Relaxed structures from a DFT study of interstitial H near the interface of SiO2 on the polar faces of 4H-SiC (model 3)

They can include metastable forms and reference structures, such as a clean host or a free molecule. Learned potentials proposed many of the starting structures, and made any amorphous part.

A periodic cell (C91H9O62Si119, charge +1), relaxed in r2SCAN:
281
Lattice="11.0972 0 0 -0.4268 11.089 0 -0.2774 0.1456 26.3739" pbc="T T T"
C 4.12 4.49 0.583
C 3.266 7.481 0.572
C 0.032 0.052 0.734
C 8.026 0.786 0.658
C 5.024 1.521 0.683
C 1.953 2.18 0.736
C 10.121 3.009 0.712
C 7.127 3.761 0.661
C 1.145 5.215 0.716
C 6.302 6.707 0.747
C 5.501 9.643 0.664
C 9.279 5.963 0.767
C 0.323 8.172 0.767
C 8.501 8.981 0.805
C 2.409 10.409 0.83
Si 3.711 2.748 1.212
Si 2.862 5.73 1.226
Si 9.764 1.26 1.255
Si 6.733 2.024 1.29
Si 0.718 3.493 1.312
Si 8.838 4.238 1.3
Si 5.843 4.977 1.283
Si -0.122 6.451 1.316
Si 8.018 7.203 1.323
Si 5.003 7.94 1.282
Si 2.021 8.655 1.345
Si 4.184 10.881 1.263
Si 10.22 9.447 1.383
Si 7.166 10.183 1.352
Si 1.617 0.542 1.604
C 3.719 2.755 3.149
C 2.878 5.714 3.148
C 9.723 1.274 3.187
C 6.721 2.018 3.185
C 0.741 3.494 3.213
C 8.846 4.233 3.201
C 5.852 4.977 3.18
C -0.128 6.449 3.211
C 8.006 7.216 3.215
C 4.999 7.938 3.19
C 2.025 8.65 3.249
C 7.158 10.161 3.229
C 4.161 10.885 3.187
C 10.17 9.425 3.269
C 1.609 0.538 3.399
Si 6.297 0.297 3.835
Si 8.434 2.506 3.822
Si 5.434 3.252 3.805
Si 2.454 3.986 3.807
Si 10.555 4.727 3.836
Si 7.57 5.473 3.821
Si 4.579 6.208 3.811
Si 1.574 6.906 3.755
Si 6.715 8.432 3.835
Si 3.736 9.171 3.838
Si 3.339 1.045 3.871
Si 0.303 1.789 3.891
Si 9.712 7.699 3.854
Si 0.758 9.883 3.925
Si 8.871 10.653 3.859
H 2.543 7.524 5.434
C 6.301 0.297 5.732
C 8.442 2.52 5.725
C 5.444 3.255 5.71
C 2.464 3.974 5.719
C 10.593 4.764 5.739
C 7.581 5.479 5.722
C 4.581 6.211 5.721
C 1.658 6.913 5.714
C 6.716 8.429 5.733
C 3.328 1.041 5.762
C 0.313 1.795 5.775
C 9.725 7.706 5.752
C 3.726 9.174 5.758
C 0.741 9.919 5.81
C 8.862 10.652 5.755
Si 6.728 2.027 6.346
Si 5.874 4.98 6.345
Si 1.606 0.58 6.406
Si 9.708 1.289 6.381
Si 3.751 2.761 6.367
Si 0.758 3.514 6.383
Si 8.868 4.252 6.351
Si 2.922 5.642 6.398
Si -0.121 6.485 6.391
Si 8.004 7.201 6.363
Si 5.019 7.932 6.379
Si 10.124 9.427 6.415
Si 7.152 10.151 6.369
Si 4.179 10.909 6.384
Si 2.027 8.819 6.5
C 6.725 2.022 8.227
C 3.737 2.773 8.248
C 8.878 4.254 8.231
C 5.867 4.987 8.23
C 8.018 7.207 8.245
C 1.606 0.56 8.297
C 9.717 1.284 8.255
C 0.763 3.517 8.269
C 2.887 5.72 8.268
C -0.074 6.487 8.265
C 5.012 7.935 8.26
C 2.033 8.684 8.328
C 10.143 9.425 8.301
C 7.156 10.143 8.255
C 4.165 10.895 8.264
Si 7.161 3.756 8.837
Si 10.987 0.065 8.938
Si 8.01 0.785 8.867
Si 5.011 1.542 8.879
Si 2.044 2.289 8.926
Si 10.148 3.006 8.878
Si 4.163 4.484 8.899
Si 1.183 5.237 8.92
Si 9.301 5.983 8.88
Si 6.313 6.712 8.873
Si 3.318 7.435 8.933
Si 8.44 8.92 8.927
Si 5.448 9.661 8.892
Si 2.464 10.427 8.942
Si 0.318 8.205 8.965
C 8.004 0.773 10.736
C 7.164 3.759 10.698
C 6.32 6.718 10.748
C -0.113 0.069 10.844
C 4.997 1.539 10.758
C 2.046 2.294 10.829
C 10.15 2.997 10.754
C 4.149 4.492 10.785
C 1.177 5.247 10.813
C 9.323 5.989 10.762
C 3.299 7.436 10.834
C 8.455 8.91 10.836
C 5.443 9.653 10.772
C 2.456 10.414 10.822
C 0.335 8.215 10.872
Si 6.725 2.026 11.292
Si 8.882 4.251 11.316
Si 5.878 4.989 11.317
Si 9.666 1.298 11.436
Si 0.739 3.52 11.421
Si 8.026 7.164 11.444
Si 5.026 7.923 11.401
Si 7.155 10.143 11.397
Si 4.176 10.897 11.404
Si 1.605 0.567 11.453
Si 3.763 2.783 11.479
Si 2.873 5.705 11.486
Si -0.085 6.482 11.476
Si 2.051 8.702 11.505
Si 10.147 9.444 11.528
C 6.718 2.006 13.1
C 8.906 4.263 13.134
C 5.859 4.995 13.13
C 1.607 0.598 13.33
C 0.709 3.527 13.297
C 5.029 7.889 13.27
C 7.141 10.118 13.268
C 4.192 10.892 13.282
C 9.614 1.308 13.357
C 2.866 5.684 13.439
C -0.061 6.495 13.39
C 8.03 7.118 13.368
C 2.082 8.73 13.433
C 3.793 2.79 13.454
C 10.155 9.469 13.485
Si 6.325 0.342 13.783
Si 3.363 1.033 13.929
Si 0.24 1.804 13.853
Si 8.285 2.663 13.868
Si 5.65 3.309 13.901
Si 10.513 4.766 13.896
Si 7.538 5.273 13.891
Si 4.634 6.147 13.874
Si 6.741 8.36 13.855
Si 1.653 7.004 14.045
Si 9.717 7.691 14.027
Si 3.857 9.169 13.974
Si 8.778 10.67 14.01
Si 2.389 3.922 14.053
Si 0.808 10.002 14.079
C 7.167 3.738 15.117
O 6.446 0.563 15.396
O 3.425 0.851 15.549
O 0.09 1.875 15.463
O 10.201 4.828 15.521
O 4.854 5.944 15.482
H 9.702 7.659 15.509
O 6.702 8.256 15.479
O 4.226 9.152 15.603
O 8.456 10.684 15.641
O 2.049 3.644 15.682
O 1.782 7.208 15.677
O 1.016 10.251 15.721
H 7.174 3.732 16.202
Si 1.013 2.654 16.535
Si 5.546 8.75 16.507
Si 7.108 11.109 16.465
Si 2.402 0.173 16.606
Si 10.505 4.887 17.11
Si 4.707 6.046 17.083
Si 1.864 6.759 17.234
O 1.706 1.452 17.346
O 6.297 9.956 17.288
O 7.91 1.211 17.467
O 0.001 3.437 17.523
O 0.58 5.884 17.491
O 3.171 5.864 17.491
O 5.201 7.536 17.515
O 5.515 4.864 17.802
O 2.73 10.531 17.816
O 9.313 5.495 18.026
O 1.833 7.855 18.42
Si 7.606 1.67 18.966
O 7.043 3.182 19.017
Si 5.727 4.101 19.211
Si 9.624 6.27 19.447
O 10.508 7.647 19.422
Si 2.586 10.528 19.43
O 4.469 3.169 19.625
O 6.537 0.678 19.692
Si 0.909 8.22 19.715
O 9.003 1.609 19.783
O 1.158 9.83 19.836
O 3.837 9.612 19.921
O 8.177 6.676 20.021
O 3.072 0.934 20.066
O 10.422 5.168 20.35
O 5.978 5.216 20.353
O 5.881 7.871 20.511
Si 3.854 2.176 20.761
Si 6.77 6.553 20.792
Si 4.78 8.932 21.044
O 1.357 7.619 21.165
Si 6.285 0.597 21.304
Si 9.057 1.691 21.389
O 5.036 1.546 21.677
O 2.925 3.043 21.754
O 9.409 3.189 21.837
Si 10.356 4.492 21.814
O 5.582 10.157 21.762
O 10.137 0.662 22
O 7.613 1.224 21.99
O 2.797 5.693 22.088
O 3.816 8.125 22.052
Si 2.468 7.27 22.287
O 0.693 4.136 22.441
O 7.104 6.392 22.376
Si 2.294 4.248 22.614
O 9.65 5.57 22.771
O 8.734 9.635 23.247
Si 8.261 5.999 23.422
Si 9.502 11.053 23.431
O 2.011 7.588 23.852
O -0.126 11.002 24.106
O 2.703 4.186 24.201
O 8.668 7.276 24.311
Si 8.057 8.738 24.41
O 9.039 0.825 24.465
O 7.779 4.91 24.491
O 6.45 8.613 24.521
O 5.283 4.13 24.591
O 7.146 2.427 24.654
O 3.954 9.114 24.679
O 5.959 11.102 24.657
O 4.084 6.406 24.751
Si 3.167 7.729 25.029
Si 3.919 4.82 25.084
Si 7.596 0.988 25.173
Si 6.761 3.876 25.175
Si 5.383 9.673 25.176
Si 0.819 0.387 25.546
O 1.36 1.961 25.692
O 8.539 9.438 25.783
O 1.743 10.544 25.781
H 4.756 1.648 25.958
H 9.876 3.178 25.987
H 0.817 5.344 25.99
H 6.042 6.855 26.026
H 0.048 8.341 26.043
H 9.019 6.121 26.052

A periodic cell (C91H9O62Si119, charge -1), relaxed in r2SCAN:
281
Lattice="11.0972 0 0 -0.4268 11.089 0 -0.2774 0.1456 26.3739" pbc="T T T"
C 4.124 4.494 0.584
C 3.267 7.487 0.573
C 0.032 0.057 0.739
C 8.025 0.793 0.666
C 5.024 1.524 0.697
C 1.95 2.192 0.746
C 10.12 3.016 0.726
C 7.128 3.77 0.677
C 1.138 5.223 0.718
C 6.316 6.705 0.732
C 5.505 9.654 0.653
C 9.299 5.97 0.793
C 0.318 8.175 0.766
C 8.502 8.989 0.815
C 2.413 10.42 0.817
Si 3.712 2.754 1.229
Si 2.853 5.726 1.238
Si 9.765 1.268 1.271
Si 6.729 2.032 1.311
Si 0.717 3.505 1.331
Si 8.842 4.249 1.326
Si 5.84 4.991 1.317
Si 8.026 7.204 1.339
Si 5.023 7.944 1.275
Si 2.011 8.671 1.344
Si 4.182 10.882 1.292
Si -0.102 6.462 1.381
Si 10.223 9.448 1.4
Si 7.164 10.188 1.365
Si 1.623 0.547 1.613
C 2.865 5.676 3.114
C 5.06 7.958 3.137
C 9.721 1.28 3.196
C 6.717 2.024 3.199
C 3.718 2.75 3.159
C 0.732 3.5 3.224
C 8.848 4.243 3.217
C 5.832 5.003 3.201
C 8.023 7.218 3.225
C 1.988 8.712 3.201
C 7.16 10.173 3.236
C 4.156 10.86 3.203
C -0.071 6.471 3.259
C 10.159 9.432 3.277
C 1.604 0.555 3.403
Si 6.278 0.291 3.84
Si 8.43 2.515 3.83
Si 5.427 3.274 3.809
Si 2.451 3.994 3.804
Si 7.553 5.48 3.828
Si 4.494 6.296 3.85
Si 6.727 8.435 3.826
Si 3.347 1.032 3.873
Si 0.302 1.8 3.897
Si 10.568 4.756 3.853
Si 1.712 6.976 3.883
Si 9.739 7.69 3.869
Si 3.711 9.063 3.871
Si 0.753 9.895 3.923
Si 8.868 10.656 3.864
H 3.317 7.43 4.444
C 6.296 0.294 5.741
C 8.432 2.512 5.735
C 5.439 3.253 5.719
C 2.458 4 5.724
C 7.576 5.475 5.734
C 6.717 8.428 5.734
C 3.324 1.046 5.769
C 0.314 1.789 5.783
C 10.567 4.739 5.755
C 4.6 6.199 5.757
C 1.592 6.947 5.787
C 9.713 7.696 5.769
C 3.738 9.186 5.777
C 0.754 9.903 5.808
C 8.863 10.649 5.762
Si 6.718 2.02 6.343
Si 1.607 0.552 6.394
Si 9.708 1.285 6.377
Si 3.736 2.775 6.359
Si 0.756 3.517 6.376
Si 8.861 4.244 6.351
Si 5.868 4.977 6.352
Si 2.885 5.722 6.377
Si -0.104 6.465 6.389
Si 8.002 7.201 6.359
Si 5.009 7.932 6.372
Si 2.036 8.668 6.409
Si 10.14 9.415 6.402
Si 7.149 10.146 6.362
Si 4.167 10.897 6.382
C 6.718 2.018 8.236
C 8.868 4.246 8.242
C 5.864 4.979 8.249
C 1.601 0.554 8.298
C 9.712 1.279 8.261
C 3.73 2.772 8.252
C 0.758 3.513 8.275
C 2.879 5.72 8.277
C -0.099 6.473 8.289
C 8.009 7.202 8.254
C 5.009 7.933 8.271
C 2.029 8.676 8.307
C 10.141 9.419 8.303
C 7.153 10.139 8.259
C 4.16 10.895 8.274
Si 7.154 3.75 8.84
Si 10.986 0.056 8.927
Si 8.004 0.78 8.861
Si 5 1.537 8.873
Si 2.037 2.283 8.915
Si 10.143 3.003 8.873
Si 4.151 4.488 8.889
Si 1.176 5.239 8.914
Si 9.293 5.978 8.883
Si 6.305 6.709 8.871
Si 3.303 7.438 8.922
Si 0.324 8.195 8.945
Si 8.438 8.914 8.917
Si 5.441 9.657 8.886
Si 2.454 10.402 8.917
C 7.998 0.769 10.74
C 7.159 3.752 10.71
C 10.979 0.064 10.846
C 4.99 1.536 10.764
C 2.04 2.288 10.832
C 10.144 2.993 10.76
C 4.142 4.489 10.79
C 1.17 5.241 10.821
C 9.311 5.982 10.776
C 6.313 6.714 10.756
C 3.294 7.433 10.841
C 8.45 8.905 10.84
C 5.438 9.651 10.777
C 2.45 10.407 10.819
C 0.33 8.21 10.874
Si 6.718 2.021 11.29
Si 8.876 4.245 11.317
Si 5.871 4.984 11.313
Si 1.601 0.559 11.443
Si 9.662 1.292 11.428
Si 0.735 3.515 11.416
Si 8.018 7.159 11.442
Si 5.019 7.919 11.396
Si 7.149 10.138 11.392
Si 4.166 10.892 11.395
Si 3.756 2.78 11.47
Si 2.867 5.702 11.478
Si -0.092 6.479 11.468
Si 2.044 8.697 11.496
Si 10.144 9.438 11.518
C 6.712 2.001 13.104
C 8.902 4.258 13.143
C 5.853 4.99 13.134
C 1.602 0.592 13.331
C 0.705 3.521 13.302
C 5.024 7.886 13.275
C 7.135 10.114 13.272
C 4.185 10.887 13.284
C 9.609 1.303 13.36
C 2.861 5.68 13.447
C -0.067 6.491 13.394
C 8.023 7.115 13.375
C 2.076 8.725 13.439
C 3.787 2.785 13.459
C 10.15 9.464 13.489
Si 6.318 0.337 13.78
Si 0.235 1.798 13.849
Si 3.356 1.028 13.924
Si 8.28 2.657 13.868
Si 5.643 3.304 13.899
Si 10.51 4.763 13.894
Si 7.533 5.269 13.891
Si 4.629 6.144 13.87
Si 6.736 8.357 13.853
Si 1.645 6.999 14.043
Si 9.711 7.687 14.025
Si 3.849 9.165 13.971
Si 8.773 10.665 14.006
Si 2.384 3.918 14.05
Si 0.802 9.996 14.075
C 7.16 3.732 15.121
O 6.435 0.556 15.4
O 0.088 1.865 15.465
O 10.211 4.83 15.529
O 4.849 5.949 15.485
H 9.699 7.654 15.51
O 6.698 8.26 15.483
O 3.418 0.851 15.55
O 4.217 9.148 15.609
O 8.451 10.684 15.645
O 2.044 3.64 15.69
O 1.765 7.194 15.685
O 1.009 10.246 15.725
H 7.167 3.725 16.206
Si 1.009 2.647 16.531
Si 5.54 8.752 16.504
Si 7.101 11.107 16.461
Si 2.396 0.169 16.601
Si 10.51 4.88 17.114
Si 4.708 6.051 17.081
Si 1.861 6.753 17.237
O 1.7 1.446 17.35
O 6.291 9.956 17.293
O 7.901 1.206 17.472
O -0.005 3.424 17.526
O 0.591 5.864 17.522
O 3.175 5.869 17.503
O 5.203 7.539 17.521
O 5.514 4.866 17.803
O 2.729 10.531 17.814
O 9.319 5.492 18.032
O 1.828 7.855 18.42
Si 7.601 1.67 18.969
O 7.043 3.185 19.019
Si 5.727 4.105 19.211
O 10.509 7.648 19.428
Si 2.589 10.528 19.427
Si 9.63 6.266 19.454
O 4.471 3.17 19.625
O 6.526 0.686 19.695
Si 0.913 8.218 19.722
O 8.997 1.609 19.788
O 1.162 9.83 19.837
O 3.842 9.614 19.917
O 8.18 6.671 20.022
O 3.072 0.935 20.061
O 5.976 5.222 20.35
O 10.43 5.169 20.357
O 5.893 7.876 20.515
Si 3.847 2.181 20.761
Si 6.775 6.553 20.802
Si 4.783 8.933 21.045
O 1.36 7.622 21.169
Si 6.278 0.605 21.31
Si 9.053 1.694 21.397
O 5.024 1.548 21.679
O 2.911 3.05 21.739
O 9.413 3.194 21.832
Si 10.359 4.498 21.828
O 5.582 10.162 21.756
O 10.124 0.659 22.003
O 7.601 1.245 21.985
O 3.818 8.119 22.039
O 2.789 5.695 22.081
Si 2.469 7.272 22.302
O 7.107 6.381 22.379
O 0.694 4.138 22.452
Si 2.299 4.251 22.627
O 9.647 5.58 22.769
O 8.739 9.64 23.252
Si 8.26 6 23.441
Si 9.497 11.061 23.45
O 2.011 7.6 23.852
O -0.129 11.034 24.108
O 2.724 4.18 24.197
O 8.662 7.287 24.308
Si 8.048 8.749 24.419
O 9.021 0.841 24.456
O 7.793 4.9 24.495
O 6.441 8.627 24.495
O 5.298 4.156 24.585
O 5.959 11.111 24.643
O 7.136 2.435 24.66
O 4.07 6.409 24.734
O 3.956 9.114 24.665
Si 3.93 4.827 25.104
Si 3.166 7.735 25.052
Si 7.585 0.997 25.192
Si 6.763 3.883 25.204
Si 5.378 9.684 25.181
Si 0.819 0.409 25.561
O 1.344 1.988 25.694
O 8.522 9.45 25.784
O 1.754 10.583 25.762
H 4.755 1.647 25.972
H 9.873 3.188 26.001
H 0.774 5.363 25.996
H 6.072 6.827 26.012
H 0.011 8.317 26.043
H 9.067 6.127 26.08

A periodic cell (C91H9O62Si119, charge -1), relaxed in r2SCAN:
281
Lattice="11.0972 0 0 -0.4268 11.089 0 -0.2774 0.1456 26.3739" pbc="T T T"
C 3.321 7.498 0.488
C 4.115 4.502 0.564
C 1.133 5.17 0.629
C 0.03 0.063 0.736
C 8.025 0.79 0.668
C 5.019 1.521 0.694
C 1.953 2.178 0.748
C 10.116 3.01 0.73
C 7.124 3.765 0.666
C 9.275 5.964 0.746
C 6.308 6.709 0.75
C 0.274 8.21 0.659
C 5.5 9.648 0.655
C 8.492 8.99 0.817
C 2.402 10.383 0.817
Si 3.709 2.765 1.213
Si 2.806 5.791 1.203
Si -0.083 6.467 1.248
Si 9.767 1.266 1.271
Si 6.725 2.029 1.3
Si 0.72 3.494 1.319
Si 8.842 4.251 1.31
Si 5.828 4.984 1.287
Si 8.026 7.199 1.328
Si 5 7.939 1.266
Si 1.997 8.577 1.299
Si 4.168 10.874 1.272
Si 10.221 9.452 1.379
Si 7.158 10.186 1.362
Si 1.629 0.525 1.609
Si 1.619 6.945 3.041
C 2.946 5.661 3.138
C 9.726 1.276 3.199
C 6.724 2.023 3.195
C 3.721 2.754 3.156
C 0.747 3.509 3.223
C 8.852 4.236 3.209
C 5.862 4.979 3.186
C -0.162 6.445 3.174
C 8.008 7.219 3.221
C 4.994 7.939 3.185
C 2.046 8.739 3.234
C 7.158 10.163 3.237
C 4.171 10.887 3.195
C 10.178 9.423 3.271
C 1.607 0.549 3.405
Si 6.295 0.3 3.838
Si 8.436 2.512 3.825
Si 5.429 3.259 3.806
Si 2.467 4.003 3.819
Si 10.565 4.753 3.838
Si 7.575 5.476 3.821
Si 4.577 6.206 3.818
Si 6.711 8.428 3.834
Si 3.726 9.17 3.849
Si 3.342 1.044 3.869
Si 0.312 1.801 3.893
Si 9.73 7.687 3.855
Si 0.774 9.885 3.939
Si 8.879 10.648 3.861
H 1.61 7.008 4.918
C 6.299 0.298 5.742
C 8.434 2.515 5.735
C 5.439 3.259 5.719
C 2.459 4.006 5.739
C 7.574 5.478 5.731
C 4.581 6.221 5.733
C 6.716 8.429 5.74
C 3.327 1.048 5.77
C 0.318 1.795 5.785
C 10.573 4.751 5.753
C 9.72 7.697 5.767
C 3.736 9.175 5.764
C 0.756 9.906 5.827
C 8.866 10.649 5.763
C 1.607 6.964 5.999
Si 6.721 2.026 6.345
Si 5.863 4.987 6.344
Si 1.607 0.559 6.401
Si 9.711 1.288 6.378
Si 3.738 2.776 6.366
Si 0.755 3.522 6.381
Si 8.863 4.248 6.35
Si 2.903 5.709 6.416
Si -0.124 6.464 6.433
Si 8.005 7.203 6.36
Si 5.009 7.938 6.37
Si 10.141 9.416 6.41
Si 7.153 10.15 6.365
Si 4.169 10.897 6.38
Si 2.045 8.706 6.463
C 6.719 2.022 8.238
C 8.869 4.251 8.245
C 5.862 4.987 8.243
C 1.603 0.56 8.307
C 9.714 1.283 8.263
C 3.733 2.775 8.259
C 0.758 3.518 8.283
C 2.89 5.718 8.307
C -0.108 6.475 8.322
C 8.009 7.204 8.258
C 5.007 7.935 8.271
C 2.036 8.696 8.347
C 10.141 9.422 8.312
C 7.154 10.142 8.263
C 4.16 10.896 8.274
Si 7.154 3.755 8.839
Si 10.987 0.061 8.934
Si 8.006 0.784 8.865
Si 5.003 1.539 8.876
Si 2.038 2.288 8.923
Si 10.144 3.007 8.879
Si 4.157 4.486 8.907
Si 1.177 5.24 8.93
Si 9.287 5.98 8.902
Si 6.304 6.714 8.874
Si 3.306 7.443 8.941
Si 8.439 8.917 8.924
Si 5.442 9.66 8.89
Si 2.458 10.417 8.94
Si 0.324 8.202 8.964
C 7.999 0.772 10.744
C 7.158 3.757 10.71
C 4.992 1.538 10.767
C 2.041 2.293 10.84
C 10.144 2.996 10.766
C 4.146 4.489 10.803
C 1.171 5.245 10.834
C 9.307 5.985 10.789
C 6.313 6.717 10.76
C 8.45 8.907 10.847
C 5.439 9.653 10.782
C 2.452 10.416 10.835
C 10.98 0.068 10.853
C 3.296 7.437 10.855
C 0.331 8.214 10.888
Si 6.719 2.024 11.293
Si 8.875 4.248 11.325
Si 5.873 4.987 11.322
Si 9.663 1.296 11.435
Si 0.735 3.518 11.425
Si 5.021 7.923 11.405
Si 7.15 10.142 11.398
Si 4.169 10.896 11.405
Si 1.602 0.566 11.453
Si 3.758 2.781 11.479
Si 2.87 5.704 11.49
Si -0.093 6.482 11.479
Si 8.017 7.163 11.452
Si 2.046 8.703 11.508
Si 10.143 9.442 11.527
C 6.713 2.005 13.107
C 5.856 4.994 13.141
C 8.902 4.259 13.15
C 1.602 0.596 13.339
C 0.706 3.523 13.31
C 5.026 7.89 13.283
C 7.136 10.118 13.277
C 4.188 10.891 13.291
C 9.609 1.306 13.366
C -0.067 6.494 13.402
C 8.023 7.118 13.384
C 2.077 8.729 13.447
C 3.789 2.788 13.465
C 2.863 5.682 13.455
C 10.149 9.468 13.497
Si 6.32 0.341 13.786
Si 3.357 1.032 13.93
Si 0.235 1.801 13.858
Si 8.281 2.659 13.875
Si 5.645 3.307 13.906
Si 10.511 4.765 13.9
Si 7.534 5.272 13.9
Si 4.631 6.147 13.877
Si 6.737 8.361 13.862
Si 1.647 7.002 14.049
Si 9.712 7.69 14.034
Si 3.851 9.169 13.979
Si 8.774 10.669 14.013
Si 2.385 3.92 14.058
Si 0.802 10 14.082
C 7.162 3.733 15.127
O 6.437 0.561 15.404
O 0.086 1.868 15.473
O 10.212 4.828 15.534
O 4.855 5.953 15.491
H 9.699 7.658 15.518
O 6.7 8.265 15.491
O 3.419 0.854 15.555
O 4.219 9.152 15.616
O 2.046 3.64 15.696
O 1.769 7.197 15.689
O 1.008 10.249 15.731
O 8.451 10.687 15.651
H 7.167 3.725 16.212
Si 1.009 2.648 16.538
Si 5.542 8.755 16.512
Si 7.101 11.112 16.467
Si 2.397 0.171 16.605
Si 10.513 4.881 17.118
Si 4.712 6.052 17.086
Si 1.865 6.753 17.24
O 6.291 9.961 17.3
O 1.701 1.446 17.356
O 7.902 1.214 17.473
O -0.003 3.426 17.533
O 0.595 5.864 17.522
O 3.178 5.867 17.504
O 5.204 7.541 17.526
O 5.519 4.866 17.804
O 2.734 10.53 17.811
O 9.32 5.496 18.029
O 1.833 7.86 18.416
Si 7.603 1.674 18.972
O 7.049 3.191 19.023
Si 5.732 4.109 19.215
O 10.513 7.653 19.419
Si 2.594 10.53 19.424
Si 9.635 6.27 19.45
O 4.476 3.174 19.627
O 6.525 0.691 19.694
Si 0.915 8.223 19.716
O 9 1.604 19.786
O 1.164 9.835 19.83
O 3.848 9.617 19.909
O 8.187 6.674 20.016
O 3.078 0.938 20.053
O 5.979 5.231 20.347
O 10.436 5.171 20.35
O 5.911 7.891 20.488
Si 3.85 2.181 20.76
Si 6.78 6.564 20.793
Si 4.793 8.933 21.031
O 1.365 7.625 21.158
Si 6.279 0.606 21.311
Si 9.056 1.692 21.396
O 5.025 1.549 21.679
O 2.902 3.041 21.732
O 9.408 3.196 21.822
Si 10.356 4.499 21.82
O 5.582 10.162 21.752
O 10.129 0.661 22.002
O 7.604 1.242 21.984
O 2.784 5.682 22.047
O 3.836 8.094 22.007
Si 2.481 7.26 22.279
O 0.688 4.136 22.447
O 7.104 6.402 22.37
Si 2.294 4.248 22.615
O 9.638 5.581 22.755
O 8.74 9.645 23.251
Si 8.254 6.008 23.43
Si 9.505 11.062 23.449
O 2.04 7.594 23.827
O -0.121 11.032 24.104
O 2.721 4.184 24.182
O 8.67 7.292 24.296
Si 8.049 8.75 24.417
O 9.036 0.843 24.46
O 7.773 4.905 24.474
O 6.444 8.617 24.492
O 5.292 4.121 24.567
O 3.974 9.135 24.607
O 5.975 11.107 24.646
O 7.156 2.431 24.656
O 4.107 6.395 24.678
Si 3.219 7.735 25.003
Si 3.935 4.822 25.086
Si 7.599 0.994 25.194
Si 6.758 3.875 25.189
Si 5.384 9.682 25.172
Si 0.826 0.41 25.557
O 1.343 1.991 25.692
O 8.499 9.462 25.785
O 1.761 10.589 25.756
H 0.8 5.194 25.912
H -0.07 8.453 25.944
H 4.753 1.649 25.968
H 9.876 3.179 26.006
H 8.963 6.098 26.034
H 6.05 6.848 26.028
